With RPBE//r2SCAN+rVV10, we obtain for the reaction Cu(CNCH3)* + CNCH3(g) → Cu(CNCH3)2* at a top Cu atom (originally bonded to 3 Cl) on (110) CuCl surface (cell area 1.60 nm²) (remark: not checked against measurements; the whole slab distorted, so it may not be the real surface) a ΔE of ligand uptake of -0.50 eV. Calculations on the reaction Ni* + Cl* + Hhfac(g) → Ni(hfac)* + HCl(g) at the added Ni atom (originally bonded to 4 Cl) on NiCl2(10-14) with a single NiCl2 unit added (cell area 1.44 nm²) with HSE06-D3(BJ)//r2SCAN+rVV10 (remark: not checked against measurements) yield a ΔE of ligand uptake of -0.50 eV. With RPBE//r2SCAN+rVV10, we obtain for the reaction AlCl2* + F* + HCl(g) → AlCl3* + HF(g) at a top Al atom (originally bonded to 3 N and 3 F) on AlN(0001), with three F for every four top Al atoms (cell area 1.33 nm²) (remark: not checked against measurements; the polar slab has an unscreened field) a ΔE of ligand uptake of 0.17 eV. With HSE06-D3(BJ)//r2SCAN+rVV10, we obtain for the reaction Hf* + F* + HBr(g) → HfBr* + HF(g) at a top Hf atom (originally bonded to already come out onto the surface, 6.3 Å from its site, and has 6 F) on fluorinated (-111) facet of m-HfO2 carrying 18.3 F per square nanometre (restructured surface, 1.31 nm² supercell) (remark: not checked against measurements; the surface has many rebuilt forms, and lower ones may exist; the surface is metastable, as it has a lower form) a ΔE of ligand uptake of -0.11 eV.